Computed values

- Al2SiSe in I-42d, temperature: 300: HSE06 hybrid DFT component of the lattice thermal conductivity tensor along c at 300 K (DFT-HSE06, BTE) 17.15 W m-1 K-1
- CuHg2BSe4 in I-4, temperature: 300: HSE06 hybrid DFT component of the lattice thermal conductivity tensor along c at 300 K (DFT-HSE06, BTE) 0.83 W m-1 K-1
- schiavinatoite (NbBO4), temperature: 300: HSE06 hybrid DFT component of the lattice thermal conductivity tensor along c at 300 K (DFT-HSE06, BTE) 49.72 W m-1 K-1
- ThTe3 in P21/m, temperature: 300: HSE06+D3 component of the lattice thermal conductivity tensor along c at 300 K (DFT-HSE06, BTE) 0.95 W m-1 K-1
- CaV2O6 in C2/m, temperature: 300: HSE06 hybrid DFT component of the lattice thermal conductivity tensor along c at 300 K (DFT-HSE06, BTE) 3.10 W m-1 K-1
- BeTe in F-43m, temperature: 300: HSE06 hybrid DFT component of the lattice thermal conductivity tensor along c at 300 K (DFT-HSE06, BTE) 87.22 W m-1 K-1
- Zn5In2S8 in P2, temperature: 300: HSE06 hybrid DFT component of the lattice thermal conductivity tensor along c at 300 K (DFT-HSE06, BTE) 10.65 W m-1 K-1
- Li2CaGeO4 in I-42m, temperature: 300: HSE06 hybrid DFT component of the lattice thermal conductivity tensor along c at 300 K (DFT-HSE06, BTE) 4.65 W m-1 K-1
- Sr4SnN4 in P21/c, temperature: 300: HSE06 hybrid DFT component of the lattice thermal conductivity tensor along c at 300 K (DFT-HSE06, BTE) 2.18 W m-1 K-1
- Ag2B2SeS3 in C2, temperature: 300: HSE06 hybrid DFT component of the lattice thermal conductivity tensor along c at 300 K (DFT-HSE06, BTE) 1.94 W m-1 K-1
- ZrSi2O6 in C2/c, temperature: 300: HSE06 hybrid DFT component of the lattice thermal conductivity tensor along c at 300 K (DFT-HSE06, BTE) 12.91 W m-1 K-1
- Mg3CdS4 in Pmn21, temperature: 300: HSE06 hybrid DFT component of the lattice thermal conductivity tensor along c at 300 K (DFT-HSE06, BTE) 9.90 W m-1 K-1
- Ca2PbSiN4 in I-42m, temperature: 300: HSE06 hybrid DFT component of the lattice thermal conductivity tensor along c at 300 K (DFT-HSE06, BTE) 10.28 W m-1 K-1
- Sc2MoO6 in P42/mnm, temperature: 300: HSE06 hybrid DFT component of the lattice thermal conductivity tensor along c at 300 K (DFT-HSE06, BTE) 5.09 W m-1 K-1
- MgGa10O16 in R3m, temperature: 300: HSE06 hybrid DFT component of the lattice thermal conductivity tensor along c at 300 K (DFT-HSE06, BTE) 13.13 W m-1 K-1
- Zn3BeS4 in I-42m, temperature: 300: HSE06 hybrid DFT component of the lattice thermal conductivity tensor along c at 300 K (DFT-HSE06, BTE) 19.72 W m-1 K-1